1. junction between InAlN (In fraction 0.3125) and AlGaN (Al fraction 0.9375), coherently strained to (0001)-oriented GaN: HSE06 + SOC (remark: this method failed a lab check: barrier for holes) VBO (In<sub>0.3125</sub>Al<sub>0.6875</sub>N relative to Al<sub>0.9375</sub>Ga<sub>0.0625</sub>N) 0.242 eV
2. VRh–α-Ga<sub>2</sub>O<sub>3</sub> (11-20) interface: r2SCAN interface energy -1.05 J/m²
3. BiSb<sub>3</sub>Te<sub>6</sub> (space group R3m, rhombohedral), electron transport: r²SCAN + SOC (remark: The undoped crystal's own electrons and holes change the coefficient by 10 μV/K or more up to 10¹⁹ per cm³ at 300 K, up to 10¹⁹ at 600 K and up to 10²⁰ at 900 K, and the second set's often at heavier doping and lower temperature too. Those values, of which some even have their sign reversed, hang on the gap, and on giving electrons and holes the same relaxation time. r2SCAN usually makes a gap too narrow. HSE06 gives these bands a gap of 0.13 eV) thermopower at 600 K for a doping level of 1e+19 cm⁻³ 6 μV/K
4. junction between InAlP (In fraction 0.5) and SiGe (Ge fraction 0.90625), coherently strained to (110)-oriented GaAs: HSE06 + SOC (remark: this method failed a lab check: barrier for electrons) CBO (Si<sub>0.09375</sub>Ge<sub>0.90625</sub> relative to In<sub>0.5</sub>Al<sub>0.5</sub>P) -0.188 eV
5. La2MnRhO6 (space group C2/m): r²SCAN + SOC magnetocrystalline anisotropy constant 0.37 MJ/m³, E<sub>MAE</sub> 0.29 meV per magnetic atom
6. monoclinic HfO<sub>2</sub> (space group P2<sub>1</sub>/c, monoclinic), Zr incorporated on the Hf sublattice (Zr<sub>Hf</sub>), defect formation energy minimized over growth conditions: r²SCAN with HSE06 band edges (remark: further charges may be stable) defect formation enthalpy with the Fermi energy at midgap 0.01 eV
7. Sm(SO4)(OH) (space group P21/c), at 300 K: r2SCAN Γ<sub>4ph</sub> as a percentage of Γ<sub>total</sub> for heat-carrying phonons 8, tunnelling contribution as a percentage of thermal conductivity 13
8. I41md NbP(001) on P-43m Cu3NbS4(100): r²SCAN+rVV10 (remark: this method failed a lab check: work of separation) W<sub>sep</sub> 0.66 J/m²
9. AuK<sub>2</sub>SbBr<sub>6</sub> (space group P1, triclinic), gold-197 Mössbauer spectra: r²SCAN+rVV10 quadrupolar splitting for Au -3.73 mm/s, electric field gradient (EFG) V<sub>zz</sub> at gold nuclei -34.9 ×10²¹ V/m², electric field gradient asymmetry η at the gold nucleus 0.23
10. NaAu3HfTe4 (space group P-43m), 197Au Mössbauer spectrum: r²SCAN+rVV10 quadrupolar splitting for Au -0.97 mm/s, electric field gradient (EFG) V<sub>zz</sub> at gold nuclei -9.15 ×10²¹ V/m², electric field gradient asymmetry η at the gold nucleus 0.00
11. Mg3Rh2Pt (space group P-3m1): r2SCAN electric field gradient (EFG) V<sub>zz</sub> at platinum nuclei 0.44 ×10²¹ V/m², electric field gradient asymmetry η at the platinum nucleus 0.00
12. C<sub>7</sub>H<sub>7</sub>LaN<sub>2</sub>O<sub>8</sub> (space group P-1, triclinic), hole transport: HSE06 + SOC (remark: The holes are so heavy that they may hop rather than move in bands, which the calculation assumes) thermopower at 600 K for a doping level of 1e+18 cm⁻³ 799 μV/K, thermopower at 600 K for a doping level of 1e+19 cm⁻³ 601 μV/K, thermopower at 600 K for a doping level of 1e+20 cm⁻³ 403 μV/K, thermopower at 600 K for a doping level of 1e+21 cm⁻³ 209 μV/K
13. ordered Mg<sub>0.8</sub>Zn<sub>0.2</sub>Se (space group R3m, rhombohedral), hole transport: r²SCAN + SOC peak relaxation-time-normalized power factor at 600 K 9.4 ×10¹⁰ W/(m K² s)
14. Ga<sub>6</sub>Ir<sub>4</sub>Ca (space group I-42m, tetragonal): r2SCAN electric field gradient (EFG) V<sub>zz</sub> at iridium nuclei 24.8 ×10²¹ V/m², electric field gradient asymmetry η at the iridium nucleus 0.11
15. Fe<sub>50</sub>Co<sub>31</sub>B<sub>13</sub>C<sub>6</sub> glass: r2SCAN (remark: a learned potential made the glass) E-modulus 159.998 GPa
16. YVO4 (space group Cmcm), Co on Y's site: r²SCAN with HSE06 band edges zero-phonon line (ZPL) for hole capture at q = -1 2.44 eV, Franck–Condon shift for hole capture at charge -1 0.73 eV, avg. phonon energy (h⁺ capture at q = -1) 83 meV, E<sub>em</sub> (radiative h⁺ capture, initial charge -1) 1.71 eV, emission FWHM at 300 K for hole capture in charge state -1 0.60 eV
17. Fe2Al (space group C2/m): r²SCAN + SOC orbital moment μ<sub>L</sub> of Al for spins parallel to [1 0 −0.91] -0.003 μ_B, orbital moment μ<sub>L</sub> of Al for spins parallel to [0.44 0 1] -0.001 μ_B
18. monoclinic TaRbO<sub>3</sub>, W incorporated on the Ta sublattice (W<sub>Ta</sub>), 4i site at (0.26, 0, 0.7): r²SCAN with HSE06 band edges charge-state transition level (+/0) referenced to the VBM 3.92 eV, charge-state transition level (+/0) under the CBM 1.22 eV, charge-state transition level (0/−) referenced to the VBM 4.77 eV, charge-state transition level (0/−) under the CBM 0.36 eV
19. MnTl<sub>2</sub>Cl<sub>2</sub>F<sub>2</sub> (space group I4/mmm, tetragonal): r²SCAN + SOC magnetocrystalline anisotropy constant 0.0064 MJ/m³, E<sub>MAE</sub> 0.0059 meV per magnetic atom
20. Sn2TeSe6 (space group C2/m), interstitial Se: DD-RSH-CAM (remark: further charges may be stable) charge-state transition level (2+/0) referenced to the VBM 0.32 eV, charge-state transition level (2+/0) under the CBM 0.31 eV
21. Bi5Ge2O12 (space group C2/m): HSE06 calculated direct gap E<sub>g</sub>^dir 0.90 eV, calculated electronic band gap E<sub>g</sub> with SOC included 0.75 eV
22. CrNi6Au (space group P4/mmm): r²SCAN + SOC magnetocrystalline anisotropy constant -0.028 MJ/m³, E<sub>MAE</sub> -0.0082 meV per magnetic atom
23. IrBr<sub>2</sub>Cl<sub>2</sub> (space group P2/m, monoclinic): r²SCAN+rVV10 modulus of the Ir atomic spin moment with SO coupling 0.08 μ_B
24. FeRbF<sub>4</sub> (space group P4/mbm, tetragonal): r²SCAN + SOC magnetocrystalline anisotropy constant 0.092 MJ/m³, E<sub>MAE</sub> 0.053 meV per magnetic atom